Crystal & System & Method & Remark & net growth per cycle (GPC) of Ir at 300 °C [atoms/nm²] & net growth per cycle (GPC) of Ir at 400 °C [atoms/nm²] \\
\hline
thermal atomic layer deposition of Ir on Ir(211) from Ir(acac)(CO)$_{2}$ and O$_{2}$, with the metal precursor dosed first & doses: 10 Pa for 2 s then 100 Pa for 10 s, with 5 s purges, acac: acetylacetonate & a mean-field microkinetic model on RPBE//rev-vdW-DF2 (worse than guessing on published processes) & this model missed its lab check; every site acts as a step edge in the model; the precursor already loosens a ligand as it lands; the model has no sink for the precursor's carbon, so any that stays limits growth; etching; that may be false, as this functional puts deposition too far uphill; etching may be this functional's error & -4600 & -23000 \\